{"compound": "Sc3Ga5O12", "space_group": "Ia-3d", "method": "r²SCAN", "magnitude of the O quadrupole coupling constant [MHz]": 2.58, "highest nuclear quadrupole resonance frequency of oxygen [MHz]": 0.730}